DFT results

When the gas-phase protolysis SiH2I2 + CH3SH → SiHI2SCH3 + H2 is calculated with r2SCAN-D4//ωB97X-D3(BJ) (remark: the same calculation in ωB97M-V missed its lab check on activation energies), the activation enthalpy at 298 K relative to the separated reactants on the singlet surface is 143.3 kJ/mol.

We ran PW6B95-D3(BJ)//ωB97X-D3(BJ) on the gas-phase ligand exchange Ni(tmeda)Cl2 + SiH2I2 → Ni(tmeda)ClI + SiH2ClI (tmeda: tetramethylethylenediamine) (remark: not checked against measurements) and found that its activation enthalpy at 298 K relative to the separated reactants on the triplet surface is 21.0 kJ/mol.

We ran PW6B95-D3(BJ)//ωB97X-D3(BJ) on the gas-phase protonolysis Rh(Me-amd)(CO)2 + N2H4 → Rh(NH2NH)(CO)2 + HMe-amd (HMe-amd: N,N'-dimethylacetamidine, Me-amd: N,N'-dimethylacetamidinate) (remark: the same calculation in ωB97M-V missed its lab check on activation energies; the saddle lies below the separated products) and found that its activation enthalpy at 298 K relative to the separated reactants on the singlet surface is -14.1 kJ/mol.

When the gas-phase oxidative addition of CH4 to the ruthenium complex Ru(cod)(CO)2, yielding RuH(CH3)(cod)(CO)2 (cod: 1,5-cyclooctadiene) is calculated with PBE0-D3(BJ)//ωB97X-D3(BJ) (remark: the same calculation in ωB97M-V missed its lab check on activation energies), the activation enthalpy at 298 K relative to the separated reactants on the singlet surface is 60.9 kJ/mol.

We ran r2SCAN-D4//ωB97X-D3(BJ) on the gas-phase ligand exchange V(N(CH3)2)4 + SiH2Cl2 → V(N(CH3)2)3Cl + SiH2ClN(CH3)2 (remark: not checked against measurements; part of the path wasn't followed, so the barrier may be higher) and found that its Δ‡H at 298 K (doublet PES, referenced to separated reactants) is 25.3 kJ/mol.

We ran PW6B95-D3(BJ)//ωB97X-D3(BJ) on the gas-phase abstraction B(CH3)3 + CF3 → B(CH2)(CH3)2 + CHF3 (remark: the same calculation in ωB97M-V missed its lab check on activation energies) and found that its Δ‡H at 298 K (doublet PES, referenced to separated reactants) is 22.3 kJ/mol.

When the gas-phase protolysis MoOF4 + (CH3)3CNH2 → MoO((CH3)3CNH)F3 + HF is calculated with PW6B95-D3(BJ)//ωB97X-D3(BJ) (remark: the same calculation in ωB97M-V missed its lab check on activation energies), the activation enthalpy at 298 K relative to the separated reactants on the singlet surface is 21.7 kJ/mol.

We ran PBE0-D3(BJ)//ωB97X-D3(BJ) on the gas-phase ligand exchange PtH(MeCp)(CH3)2 + BH3 → PtH2(MeCp)(CH3) + BH2CH3 (remark: not checked against measurements; a lower saddle may exist) and found that its activation enthalpy at 298 K relative to the separated reactants on the singlet surface is 53.4 kJ/mol.